ordered HfS₀.₅Se₀.₅Te (space group Cm, #8), Cl on the S site (site 2 of 2), 1/4 substitution by PBE+D3(BJ) → cell parameter a 26.36 Å, cell parameter along the b axis 3.765 Å, c-axis lattice parameter 6.510 Å, mean distance between the dopant and its 3 nearest neighbours 2.652 Å, relative change in volume per atom 0.140 %
Cd5S2SeTe2 (space group Cm), As substituting for Te (site 2 of 2), 1 in 6 by r²SCAN → cell parameter a 7.503 Å, cell parameter along the b axis 4.344 Å, c-axis lattice parameter 18.16 Å, mean distance between the dopant and its 4 nearest neighbours 2.577 Å, relative change in volume per atom -1.719 %
ordered Ga₀.₂₅Al₀.₇₅N (space group P3m1, #156) by PBEsol → cell parameter a 3.131 Å, c-axis lattice parameter 10.09 Å, volumetric mass density 4.007 g/cm3, nearest-neighbor distance averaged over all atoms 1.903 Å, shortest interatomic distance d_min 1.898 Å
Cl₆KRbTi (space group F4̄3m, #216) by PBEsol → cell parameter a 9.782 Å